Computed values

[PBE+D3(BJ)] spinel Lu2MgS4, +3.6% biaxial strain in the (001) plane, other dimensions held: calculated smallest valence-to-conduction band gap at the same k-point = 1.801 eV
[GGA-PBE] TiLa2PbO6 (space group R-3, rhombohedral): average volume per atom = 15.4 Å3/atom
[GLLB-SC] GeP, 2D sheet, -1.2% biaxial strain in its plane (remark: doubtful): hole conductivity effective mass (directional harmonic mean) = 0.331 m₀
[GGA-PBEsol] GeSi2O6 (space group C2, monoclinic), +0.5% biaxial strain in the (001) plane (remark: doubtful): hole conductivity effective mass (directional harmonic mean) = 3.321 m₀
[PET-OMAD-S (machine-learned potential)] stannite Cu2CdSiTe4 (space group I-42m), +1.6% uniaxial strain along [110]: E_strained − E_unstrained = 1.162 meV/atom, uniaxial tensile stress (negative in compression) = 0.879 GPa
[r2SCAN+D4] InGaCuO4 (space group R3m), -1.5% uniaxial strain along [11-20]: calculated bandgap = 0.00 eV
[GGA-PBEsol] AlScN2 (space group C2/m, monoclinic), +1% biaxial strain in the (001) plane: longest Sc–X distance (X = first-shell neighbor) = 2.237 angstrom, strain component in the direction normal to (001) = -0.629 %
[PET-OMat-S (machine-learned potential)] CSi3 (space group Fmm2, orthorhombic): average volume per atom = 15.6 Å3/atom
[GGA-PBE] TaS2, sheet, +2% biaxial strain in its plane: density of states within about 0.2 eV of the Fermi energy = 0.799 states/eV per atom, E_strained − E_unstrained = 11.86 meV/atom, mean in-plane 2D stress (positive = tensile) = 2.924 N/m
[revTPSS] θ-TaN (space group P-6m2): Fermi-level density of states = 0.032 states/eV per atom
[GGA-PBE] AlCo (space group R-3m, rhombohedral), -1.5% uniaxial strain along [11-20]: density of states within about 0.2 eV of the Fermi energy = 0.877 states/eV per atom, ⟨vF⟩ = 3.500 10⁵ m/s, spin polarisation of the electronic states near the Fermi level = -29.34 %, largest single-site spin moment (m_max) = 0.676 Bohr magnetons
[GGA-PBE] ZnCd3SSe3 (space group Cm, monoclinic), +3% biaxial strain in the (001) plane: average volume per atom = 28.3 Å3/atom
[GGA-PBEsol] ZnCd2F6 (space group Immm, orthorhombic), at 6 GPa: calculated bandgap = 2.99 eV
[r2SCAN meta-GGA] Pt2Ti2SiGe (space group P-4m2, tetragonal): calculated smallest valence-to-conduction band gap at the same k-point = 1.093 eV
[GGA-PBEsol] WTi (space group Cmmm, orthorhombic), -1% biaxial strain in the (001) plane: density of states within about 0.2 eV of the Fermi energy = 1.371 states/eV per atom, ⟨vF⟩ = 4.170 10⁵ m/s, average in-plane stress (tensile positive) = -3.100 GPa
[PBE0+D3(BJ)] TiHfSrBaO6 (space group Pmmm, orthorhombic), -1% uniaxial strain along [001]: calculated bandgap = 4.68 eV
[r2SCAN meta-GGA] Co3Ru3Nb2 (space group P-4m2, tetragonal) (remark: doubtful: it includes the strain energy of another functional's geometry): heat of formation = -0.02 eV atom⁻¹
[optB88-vdW] Nb2MoN3 (space group P-62m, hexagonal) (remark: doubtful: it includes the strain energy of another functional's geometry): heat of formation = -1.06 eV atom⁻¹
[GGA-PBEsol] GeSiO4 (space group P21, monoclinic), -1.5% uniaxial strain along [100]: electron effective mass m* = 0.56 m₀
[GGA-PBEsol] V2TiLiO6 (space group Cm, monoclinic): largest single-site spin moment (m_max) = 1.454 Bohr magnetons
[r2SCAN meta-GGA] Cd5S2SeTe2 (space group R3m, rhombohedral): lowest ω_opt(Γ) (< 0 if imaginary) = 21.00 cm⁻¹
[GGA-PBE] HfZr2N3 (space group P-3m1), +1.5% uniaxial strain along [0001]: mean strain normal to the load axis = -0.438 %
[GGA-PBEsol] SnSSe (space group R3m), +1.6% uniaxial strain along [1-100], other dimensions held: E_strained − E_unstrained = 1.379 meV/atom, uniaxial tensile stress (negative in compression) = 1.151 GPa
[HSEsol] NiVSi (space group F-43m, cubic): largest single-site spin moment (m_max) = 1.056 Bohr magnetons